Computed values

Within r2SCAN+D3(BJ), Ag in Im-3m is found to have an average electron speed at the Fermi level of 14.44 10⁵ m/s, an elastic stiffness coefficient c11 of 103.1 GPa, an elastic stiffness coefficient c12 of 112.8 GPa and an elastic stiffness coefficient c44 of 63.04 GPa. HfZrN2 in P-6m2 (+2.4% uniaxial strain along [0001]) was studied in vdW-DF-C09 (remark: doubtful), where its average electron speed at the Fermi level equals 5.696 10⁵ m/s. Within PW91, TiFe in Pm-3m (at 8 GPa) is found to have an average electron speed at the Fermi level of 4.347 10⁵ m/s, a Drude ħω_p (rms average over x, y and z) of 3.926 eV and a bulk resistivity × MFP, directional mean of 18.22 10⁻¹⁶ Ω m². ClY in R-3m was studied in LDA, where its average electron speed at the Fermi level equals 0.957 10⁵ m/s. Within PBE+D3(BJ), CdTe in P63/mmc is found to have an average electron speed at the Fermi level of 4.584 10⁵ m/s. Within PBE, AgNi in Cmmm is found to have an average electron speed at the Fermi level of 2.901 10⁵ m/s and a largest single-site spin moment (m_max) of 0.416 Bohr magnetons. CuSn in P4/mmm was studied in PBEsol+D3(BJ) (remark: doubtful), where its average electron speed at the Fermi level equals 12.15 10⁵ m/s. CrHfN2 in P-6m2 (at the lattice parameters of HfTiN2) was studied in PBE (remark: doubtful), where its average electron speed at the Fermi level equals 2.809 10⁵ m/s.